Computed values

formula; system; method; remark; nuclear quadrupole coupling constant C_Q of ⁷¹Ga [MHz]
low-density non-crystalline InGaZnO4 (mass density 5.53 g/cm³); "Ga atom (bonded to 4 O; 2.71 Å from the defect) at an O vacancy holding two H (charge +2; as one H on metal and a hydroxyl; the missing O was bonded to 1 In, 1 Ga and 1 Zn; nearest metals Zn at 1.9 Å, In at 2.1 Å, Ga at 2.7 Å, Zn at 3.4 Å and Zn at 3.4 Å)"; HSE06 on r2SCAN geometries; "such values missed their lab check; a learned potential made the glass"; 22.0